Calculated properties

Calculations on Rb2La2PaS6 (C2/m) with r2SCAN+rVV10 shifted to the HSE06 gap yield a long-wavelength index of refraction of 2.08, a clamped-ion dielectric permittivity ε(∞) of 4.32, a refractive index at 589 nm of 2.48, a birefringence in the long-wavelength limit of 0.178, an optical birefringence at 589 nm of 0.614 and a direct-transition absorption onset at α = 1 × 10⁴ cm⁻¹ of 2.06 eV.